At the r²SCAN+rVV10 level, a Ti atom (in Br3Ti; bonded to 3 Br, and to O and 2 Ru of the surface) of reacted TiBr4 (split into Br3Ti (on O and Ru) and Br (on Ru)) on Ru(0001) slab with an ordered (2×2) overlayer of O adatoms in threefold hcp positions (¼ monolayer) (surface coverage 0.99 nm⁻²) (remark: other products may be lower) shows a shortest bond length Ti-Br of 2.39 Å, a longest bond length Ti-Br of 2.75 Å, a bond length Ti-O (to the surface) of 1.71 Å, a shortest bond length Ti-Ru (to the surface) of 2.76 Å, a longest bond length Ti-Ru (to the surface) of 3.25 Å and a height above the adsorbate-free surface's top heavy atom of 1.3 Å.

At the HSE06 hybrid DFT level, a Si vacancy near the HfO2/Si(001) interface (8.5 Å into the Si from interface 2, the lower (001) face of Si against HfO2, at a site bonded to 4 Si) (remark: one site in one model; shallow levels aren't counted; a nearby site is lower; a lower state of another sort isn't counted) shows a stable charge with the Fermi level at the VBM of Si of 1 e and a stable charge with the Fermi level at the CBM of Si of -2 e.

At the RPBE on PBEsol geometries level, molybdenum replacing niobium at the pure edge (1/2)⟨111⟩ dislocation in Nb (space group No. 229) (slip vector 1/2⟨111⟩ on (110), line sense along ⟨112⟩, one defect per 8.0 Å of dislocation length) (remark: the same calculation in r2SCAN missed its lab check in other metals; only the best place tried, as it's hardly bound or is repelled) shows a binding energy to the dislocation (positive if they attract) of 0.01 eV.

At the PBEsol on r²SCAN geometries level, Cu migration by the vacancy mechanism in TiSi (space group Pnma) (on Si's site, paired with a vacancy of Si, axes b < c < a) (remark: the same calculation in r2SCAN missed its lab check; an upper bound) shows an activation energy of diffusion at a fixed vacancy concentration of 2.90 eV.

According to transition-state theory on HSE06-D3(BJ)//r²SCAN+rVV10, the etch step (*O)3SiF + HBr(g) → (*O)2SiBrF + *OH (HBr breaking the Si-O back bond) on amorphous SiO2 with 4.1 OH per nm² (at the Si that starts bonded to F at 1.58, O at 1.60, O at 1.61 and O at 1.63 Å, whose 1.63 Å bond breaks, 1.45 nm² cell) (remark: r2SCAN+rVV10 missed its lab check on barriers; one patch of a glass that a learned potential made; one site of one small amorphous model; the reference surface relaxed to a lower form; the surface is metastable, as it has a lower form) has a log10 of the rate of crossing the barrier in s⁻¹ (from the gas at 1 Torr, per free site, 25 °C) of -15.9, a log10 of the rate of crossing the barrier in s⁻¹ (from the gas at 1 Torr, per free site, 250 °C) of -8.1, a log10 of the rate of crossing the barrier in s⁻¹ (from the gas at 1 Torr, per free site, 600 °C) of -3.8, a log10 of the rate constant of crossing the barrier in s⁻¹ (from the adsorbed state, 25 °C) of -11.8, a log10 of the rate constant of crossing the barrier in s⁻¹ (from the adsorbed state, 250 °C) of -1.8 and a log10 of the rate constant of crossing the barrier in s⁻¹ (from the adsorbed state, 600 °C) of 3.5.

At the r²SCAN+rVV10 on rev-vdW-DF2 geometries level, an ordered monolayer of the thiol C11H24S (R-SH → RS* + H*, R = undecyl, H* on a surface anion) on uncovered (10-10) surface of hexagonal wurtzite-type ZnO (3-molecule cell, 4.47 molecules/nm²) (remark: this kind of calculation missed its lab check; such changes were mostly too negative) shows a change in work function on coating (the step in the vacuum level, with no band bending) of -0.76 eV.

According to r2SCAN meta-GGA, (100) cleavage of HfO2 (space group No. 29) (polar orthorhombic structure, axes b < c < a, cut between atomic planes 0.17 Å apart, with O outermost on both sides) (remark: on a k-mesh that may miss the band edges) has a theoretical band gap (at a rigid opening of 1.05 Å) of 3.86 eV, a theoretical band gap (at a rigid opening of 1.4 Å) of 3.71 eV, a theoretical band gap (at a rigid opening of 1.9 Å) of 3.51 eV, a theoretical band gap (at a rigid opening of 2.6 Å) of 3.41 eV and a theoretical band gap (at a rigid opening of 3.6 Å) of 3.38 eV.

According to HSE06 hybrid DFT, the La_Zr-W_Hf associate in ordered Hf0.5Zr0.5O2 (space group No. 7) (polar orthorhombic phase, Hf and Zr in alternate (001) planes, charge -3, spin 1, about C1 symmetry, nucleus: O with 2 Zr at 2.14 to 2.22 Å, 1 W at 2.21 Å and 1 Hf at 2.24 Å, 2.21 Å from the atom with the most spin) has a principal ¹⁷O hyperfine value (smallest in size) of 0.65 MHz, a principal ¹⁷O hyperfine value (middle in size) of -4.22 MHz, a principal ¹⁷O hyperfine value (largest in size) of -7.07 MHz and a core-polarization part of the isotropic ¹⁷O hyperfine coupling of 1.59 MHz.